First-principles data

Calculations on GaIn₂Al₅Sb₄As₄ (P1, no. 1) with HISS+SOC yield a theoretical band gap of 0.78 eV.

With r²SCAN, we obtain for a thin (110)-oriented layer of MnTlCs₂Cl₆ (ca. 8 Å thick, in the ordered crystal's own setting, outermost Cl sites occupied by F) a theoretical band gap of 1.54 eV.

With r²SCAN, we obtain for indium niobate (P2/c, no. 13) a theoretical band gap of 3.75 eV.

With HSE06, we obtain for the (110) surface of Rh8Ni (I4/mmm) (11.3 Å film) a theoretical band gap of 0.00 eV.

As measured, bulk SnO2 (phase not stated) has a band gap of 3.6 eV (macroscopic bulk). With HSE06@PBE, we obtain for the (001) facet of tin dioxide (Fd3̄m, no. 227) (8.9 Å thick film) a theoretical band gap of 2.67 eV.

With HSE06, we obtain for the (100) facet of Zn₄HgS₃Se₂ (Imm2, no. 44) (5.9 Å thick film) a theoretical band gap of 2.57 eV.

Calculations on the (100) facet of Cu₁₃Ni₂ (P1̄, no. 2) (8.1 Å thick film) with HISS yield a theoretical band gap of 0.00 eV.

With HSE06, we obtain for BiSbIn6S12 (Pm) (remark: doubtful: the step to a band edge, which was taken from another method's bands, may not hold here) a theoretical band gap of 2.22 eV.

With HSE06, we obtain for the (110) surface of Sc4TiIn5 (P4/mmm) (4.4 Å film) a theoretical band gap of 0.00 eV.

With r²SCAN+rVV10, we obtain for a two-dimensional crystal of Sn₂NbS₆ (C2/m, no. 12) (2-layer slab) a theoretical band gap of 0.00 eV.

Calculations on a (101) film of Sc3CuAl2 (about 12 Å thick ({310} on the underlying cubic axes)) with HSE06 yield a theoretical band gap of 0.00 eV.

Calculations on the (100) surface of Al2MoO6 (P42/mnm) (6.7 Å film) with HSE06 yield a theoretical band gap of 2.01 eV.

With optPBE-vdW, we obtain for Zn₂MgSSe₂ (P3m1, no. 156) a theoretical band gap of 1.48 eV.

Calculations on the (10-10) surface of Y3RuAl3Sn2 (P-62m) (18.6 Å film) with vdW-DF2 yield a theoretical band gap of 0.00 eV.

With r²SCAN+rVV10, we obtain for In3AlN4 (R-3m) a theoretical band gap of 1.35 eV.

With HSE06, we obtain for the (110) facet of Al₄Ni₅Sc (P4/mmm, no. 123) (6.1 Å thick film) a theoretical band gap of 0.00 eV.

With r²SCAN+D3(BJ)-ATM, we obtain for the (101̄0) facet of Ba₃Se₂Po (P3̄m1, no. 164) (16.4 Å thick film) a theoretical band gap of 1.51 eV.

Calculations on a thin (110)-oriented layer of indium phosphide (~10 Å thick, outermost P replaced by As) with LDA yield a theoretical band gap of 0.86 eV.

With HSE06, we obtain for Sr₈Te₃SeH₈ (C2/m, no. 12) a theoretical band gap of 2.45 eV.

Calculations on Pt₂Te₂Se₅S₃ (P1, no. 1) with HSE06+D3(BJ) (remark: doubtful) yield a theoretical band gap of 0.27 eV.

Calculations on a sheet of CBiO3 (R-3m) (1 layer) with rev-vdW-DF2 yield a theoretical band gap of 2.40 eV.

With optB88-vdW, we obtain for the (100) surface of Nb5In2 (C2/m) (14.9 Å film) a theoretical band gap of 0.00 eV.

Calculations on the (001) facet of W₆Ta₅Hf (Immm, no. 71) (6.8 Å thick film) with PBEsol yield a theoretical band gap of 0.00 eV.

With HSE06, we obtain for the (100) facet of SrRbCl₂Br (P4/mbm, no. 127) (11.4 Å thick film) a theoretical band gap of 5.61 eV.

Calculations on a (10-10) film of Be2Re (about 11 Å thick, with Hf for the outermost Be) with HSE06 yield a theoretical band gap of 0.00 eV.

Calculations on MoV (Pmmn, no. 59) with PBEsol yield a theoretical band gap of 0.00 eV.

With HSE06, we obtain for the (001) facet of In₄CuAg₂ (C2/m, no. 12) (16.2 Å thick film) a theoretical band gap of 0.00 eV.

With PBEsol, we obtain for the (11-20) surface of MnFe (R-3m) (6.1 Å film) (remark: doubtful) a theoretical band gap of 0.00 eV.

Calculations on the (010) facet of Sc₃TeSe (P2₁/m, no. 11) (7.8 Å thick film) with rev-vdW-DF2 yield a theoretical band gap of 0.00 eV.

With MS1, we obtain for a (10-11) film of Pt2B (about 10 Å thick, with Au for the outermost Pt) a theoretical band gap of 0.00 eV.

With HSE06, we obtain for the (100) facet of CuPdPtHf (I4̄m2, no. 119) (4.0 Å thick film) a theoretical band gap of 0.00 eV.

With HSE06, we obtain for the (100) facet of Ag₃Zr₂ (P4/nmm, no. 129) (3.5 Å thick film) a theoretical band gap of 0.00 eV.